First-principles data

Formula, Case, Method, Remark, "log10 of the reverse rate constant in s⁻¹ at 300 °C, per site at unit coverages"
reaction HI* → H* + I* on Rh(111) precovered with 1.9 (MeCp) per nm², lateral cell area: 1.57 nm², harmonic transition-state theory on optB88-vdW//rev-vdW-DF2, the same calculation in rev-vdW-DF2 missed its lab check on clean surfaces' barriers; the saddle is mainly another motion than the bond's breaking, -4.2